formula	method	remark	low-frequency dielectric constant
amorphous Al53B26Na12Si9 oxide	r2SCAN	a learned potential made the glass	6.442